Simulation summary

## otherwise H-covered Si(110), band of the antisymmetric deformation of SiH3 bonded to Ge (4 modes per cell) at the reacting site after the step Si2H6(g) → SiH3* + SiH3* (at two bonded surface atoms (bare Ge and bare Ge)), 1.3 nm² cell
rev-vdW-DF2 results
remark: the product may have lower forms
harmonic wavenumber (intensity-weighted mean): 902 cm-1

## low quartz (silicon dioxide), P–vacancy defect pair (P_Si–V_O), charge -1, C1 symmetry, local vibrational mode: the 2nd highest of 2, mostly of atoms other than the defect's P, in a phonon gap
r2SCAN results
remark: its lab check passed, but had no case like this; may lie within the host's longitudinal optical band
harmonic wavenumber: 910 cm-1